First-principles data

Formula	Symmetry	Method	Atomic volume [Å^3/atom]
C6H10CuLi2O11	#2	r2SCAN+rVV10	9.1